First-principles data

Compound  Space group  Theory  G [GPa]  E [GPa]
Ni8P3  R-3c, #167  r2SCAN+rVV10  60  165
VPtO3  P-1, #2  r2SCAN+U  66  173
Sr6ScGaB6O18  R-3, #148  r2SCAN meta-GGA  53  134
Pt2Sc2Li  P4/mbm, #127  r2SCAN meta-GGA  27  75
Ni2Zr4N  Fd-3m, #227  r2SCAN meta-GGA  75  193
W7Hf  Im-3m, #229  r2SCAN meta-GGA  130  340
Mg8Au6Al  R-3  r2SCAN meta-GGA  35  92
Rb2Cd3In  Pmma  r2SCAN meta-GGA  9  23
LiSiS2  P2/m, #10  r2SCAN+rVV10  27  67
V3GaO8  Cm, #8  r2SCAN+U  62  164
Sn2BaO3  C2/c, #15  r2SCAN+rVV10  20  54
Cu5Y3  Cmcm, #63  r2SCAN meta-GGA  18  50
HgMg2S3  Cmc21, #36  r2SCAN meta-GGA  19  50
TiOS  P213, #198  r2SCAN meta-GGA  65  170
SnCdCs2Te4  I-4, #82  r2SCAN meta-GGA  5  13
Cu2RuY3  P4/mmm, #123  r2SCAN meta-GGA  41  106